Simulation summary

At the r²SCAN on HSE06 geometries level, copper on the gallium site (Cu_Ga) in Ga1 N1 (charge 0, spin 1, about Cs symmetry, nucleus: Cu with 4 N at 1.96 to 1.99 Å, part of the defect and with the most spin) (remark: not checked against measurements) shows a ⁶³Cu quadrupole coupling constant C_Q of -59.2 MHz.
According to ωB97M-V//ωB97X-D3(BJ), the gas-phase dissociation SiHMeCl⁺ → SiMeCl⁺ + H (remark: not checked against measurements) has a dissociation energy (T = 0 K) of 3.75 eV.
According to r2SCAN meta-GGA, Sr-doped polar orthorhombic ZrO2 (Pca2₁) with Sr on 6.25% of cation sites, compensating vacancies on 3.12% of O sites, and the dopants filling adjacent cation planes normal to b in turn (variable-cell relaxation to zero stress, Zr30Sr2O62 supercell) (remark: not checked against measurements) has a polycrystalline bulk modulus in the Hill approximation of 183 GPa and a shear modulus G (VRH) of 89 GPa.
According to LDA + Kubo-Greenwood on PBEsol geometries, structurally amorphous Ru20Si80 (melt-quenched, static structure) (remark: the same calculation in r2SCAN missed its lab check on glasses; the true value may be far higher, owing to localization; such Si-rich glasses come out far too low; not fully relaxed; a learned potential made the glass) has a residual resistivity ρ_0 of 330 μΩ-cm.
At the scalar-relativistic Hartree-Fock level, the isolated neutral Ne–Tl diatomic system (lowest-energy state found, with respect to the isolated atoms) (remark: not checked against measurements) shows an energy relative to the separated atoms at R = 0.6 Å of 701.5 eV, an energy relative to the separated atoms at R = 0.7 Å of 414.4 eV and an energy relative to the separated atoms at R = 0.8 Å of 256.0 eV.
According to optB88-vdW//r²SCAN+rVV10, the reaction O-H* + RuO4 → O-RuO3(OH)* at a full inhibitor layer of 1,3-dimethylimidazol-2-ylidene (bound by IMe + H* → C5H9N2*; 0.7 per nm²) on amorphous SiO2 with 4.1 OH/nm² (slab cell with a surface area of 1.45 nm²) (remark: not checked against measurements; one patch of a glass that a learned potential made; the slab has a lower form) has a TS energy relative to separated reactants of 0.72 eV, an activation barrier from the adsorbed state of 1.39 eV, an E_TS(inhibited) − E_TS(uninhibited), each at its best site of 0.19 eV and an energy change of reaction from isolated reactants to adsorbed products of 0.40 eV.
At the rev-vdW-DF2 level, SiHI* ⟶ SiH* + I* at the Si-terminated (011) facet of IrSi (lattice constants b < a < c) shows a Si-I separation at the saddle point for the dissociating bond of 3.32 Å, a modulus of the imaginary harmonic frequency of the transition structure on a rigid slab of 159 cm-1, a net QTAIM charge on the adsorbate in the transition state of 0.53 e and a ΔE_ZPE‡ for the forward reaction of -0.03 eV.
According to r2SCAN meta-GGA, gold on the aluminum site (Au_Al) in alpha-Al2O3 (charge -2, atom: Al with 6 O at 1.87 to 1.96 Å, 3.2 Å from the defect) has a ground-state q_Bader(Al) of 2.52 e and a change in Al Bader charge relative to the perfect crystal of 0.01 e.
At the vdW-DF2 level, dicobalt hexacarbonyl tert-butylacetylene adsorbed on bare RuAl(110) (coverage 1.00 per nm², reacted: split into Co2C10H9O4 (on Al and Ru), 2 × CO (on Ru) and H (on Ru), 1 C-H and 2 Co-C bonds opened) (remark: the same calculation in r2SCAN+rVV10 missed its lab check; other products may be lower) shows a reactive adsorption energy from the gas (negative if exothermic) of -4.38 eV.
At the r²SCAN+rVV10 level, monoclinic ZrO2, space group P21/c, with In on 3.12% and Nb on 3.12% of cation sites (fully relaxed Zr30InNbO64 supercell, one special quasi-random structure) (remark: not checked against measurements) shows a relative energy (polar Pca2_1 phase = 0) of -31.6 meV per formula unit.
At the LAK on r²SCAN geometries level, an In atom (bonded to 6 O; 2.96 Å from the defect) at an O vacancy holding two H (charge +2; as one H on metal and a hydroxyl; the missing O was bonded to 1 In and 2 Ga; nearest metals Ga at 1.7 Å, Ga at 2.2 Å, In at 2.4 Å, In at 3.2 Å and Ga at 3.4 Å) in amorphous In-Ga oxide (In:Ga = 3:1) (remark: such values missed their lab check, which had only other elements; a learned potential made the glass; includes a lasting rearrangement of the glass) shows a ¹¹⁵In nuclear quadrupole coupling constant (C_Q) of 212 MHz.
At the HSE06 hybrid DFT level, interstitial C near the interface of SiO2 on the polar faces of 4H-SiC (d = 6.8 Å on the 4H-SiC side of interface 1 with SiO2, Si face (0001), bonding 1C+2Si (q = +2), 1C+3Si (q = -2)) (remark: one site in one model; a lower state of another sort isn't counted; this method missed its lab check) shows a Hubbard U of the defect level, U_eff, with q = +1 as the middle charge state of 0.74 eV.
At the rev-vdW-DF2 + harmonic transition-state theory level, inward migration of oxygen at the stepped (211) surface of iridium (initial state: most stable surface site, final state: most stable subsurface site down to 2.15 Å, moving atom: the most weakly adsorbed of 7 O per cell (9.6 nm⁻²), others remain adsorbed) (remark: not checked against measurements; rough, as the saddle is mainly a motion of other atoms; the saddle leads to a state with another adatom moved) shows a log₁₀(k/s⁻¹) at 200 °C of -7.4, a log₁₀(k/s⁻¹) at 300 °C of -3.9 and a log₁₀(k/s⁻¹) at 400 °C of -1.4.
At the HSE06 hybrid DFT level, Lu on Hf's site in HfO2 (space group Pca21) (net spin 1 μB at charge 0 and 0 μB at charge -1) (remark: the same atoms are lower as another defect; such values missed their lab check) shows an effective vibrational quantum ħΩ at charge 0 along the generalized coordinate Q between charge states 0 and -1 of 25 meV, a Franck–Condon relaxation energy in charge state -1 after a vertical transition from charge state 0 of 1.37 eV, an electron–phonon coupling strength (Huang–Rhys factor) in charge state -1, from the geometry of charge state 0 of 41, an effective vibrational quantum ħΩ at charge -1 along the generalized coordinate Q between charge states 0 and -1 of 29 meV and a full width at half maximum of the emission band at 0 K for electron capture at charge 0 of 0.58 eV.
At the r²SCAN+rVV10 level, polar orthorhombic (Pca21) Hf0.5Zr0.5O2 with Ti on 6.25% of the cation sites ((001) film at -3% biaxial strain, one quasi-random Hf15Zr15Ti2O64 cell) shows an effective coordination of O atoms of 3.4 and an average first-shell bond length of O of 2.102 Å.
According to r2SCAN meta-GGA, substitutional S on Al sites at the (101)[010] symmetric tilt grain boundary of θ-phase CuAl2 (area per solute atom of 0.92 nm²) (remark: not checked against measurements; a lower structure of the clean boundary exists) has an energy of the solute at its most stable segregation site minus that on a substitutional site in bulk CuAl2 of -0.46 eV.